Simulation summary

Si(100)-(2×1) with H-Si-Si-H surface dimers (one H per dimer atom), reaction Si-H* + Mo(MeCp)(CO)2(NO) → Si-Mo(CO)2(NO)* + MeCpH (Mo(MeCp)(CO)2(NO) = dicarbonyl(methylcyclopentadienyl)(nitrosyl)molybdenum), lateral cell area: 1.18 nm² by HSE06-D3(BJ)//r2SCAN+rVV10 (remark: not checked against measurements) => reaction energy (from the separated reactants to the adsorbed products) 0.53 eV, reaction energy (from the separated reactants to the separated products) 1.32 eV, desorption energy of the gaseous product 0.78 eV